DFT results

Crystal, Space group, Case, Theory, Calculated energy gap [eV]
PdAu₂Al₆(100) surface, Immm, 8.5 Å thick, HSE06, 0.00
BiSF, P6₃mc, -, HISS, 2.60
YPt₂GaGe(100) surface, P4/nmm, 8.3 Å thick, HSE06, 0.00
ordered Hg₀.₂Zn₀.₈S₀.₆Te₀.₄, Cm, -, r2SCAN, 1.11
BeZnSe₂(100) surface, Pmn2₁, 9.5 Å thick, HSEsol, 3.25
CaAu₂GeS₂Se₂, C2, -, rSCAN, 1.66
Mn₂Fe₂Co(0001) surface, R3̄m, 9.9 Å thick, vdW-DF3-opt1, 0.00
Ta₅Co(100) surface, C2/m, 19.2 Å thick, HSE12s, 0.00